amorphous Al<sub>2</sub>O<sub>3</sub> on an amorphous InGaZnO<sub>4</sub> substrate, O atom (bonded to 2 Al at 1.70 to 1.77 Å with an angle of 133°; 2.2 Å from the defect's centre; 2.2 Å into the amorphous Al2O3 from the interface) at an O vacancy (charge 0; 0.4 Å into the amorphous Al2O3 from the interface) in a stack; PBEsol ΔSCF on HSE06 geometries (remark: atoms' shifts narrowly missed their lab check; one small model of the interface; includes a wider rearrangement of the stack; the band offset between the layers probably has the wrong sign); final-state (screening) part of the O 1s shift (relative to the mean line inside the amorphous InGaZnO4 without the defect): 0.88 eV
hydroxylated (0001) slab of wurtzite ZnO (bridging OH: 5.6 nm⁻²), surface O atom (bonded to H and 2 Zn; accepting an H bond from O; 0.1 Å above the adsorbate-free surface's top heavy atom) beside reacted HF (split into F (on Zn) and H (on O)), coverage 0.92 × 10¹⁴ cm⁻²; r2SCAN ΔSCF on r2SCAN+rVV10 geometries (remark: its lab check passed, but had no case like this; the slab has an unscreened polarization field; other products may be lower); final-state (screening) part of the O 1s shift (relative to the substrate's own line): 1.09 eV
amorphous ZrO<sub>2</sub> on an amorphous Al<sub>2</sub>O<sub>3</sub> substrate, O atom (bonded to 4 Al at 1.80 to 2.04 Å; 4.4 Å from the defect's centre; 4.1 Å into the amorphous Al2O3 from the interface) at an O vacancy (charge +2; 3.1 Å into the amorphous Al2O3 from the interface) in a stack; PBEsol ΔSCF on HSE06 geometries (remark: atoms' shifts narrowly missed their lab check; one small model of the interface; includes a wider rearrangement of the stack; atoms move off their sites; the defect has rebonded away from its first site); final-state (screening) part of the O 1s shift (relative to the same atom without the defect): -0.18 eV